- CuIn (space group P6/mmm): PET-OMat-S (machine-learned potential) volume 19.0 Å³ per atom
- Al$_4$BAs$_5$ (space group R3m): r2SCAN volume 21.1 Å³ per atom